Simulation summary

[HSE06] tetragonal MoIn30ZnO32 (#99): calculated energy gap = 1.07 eV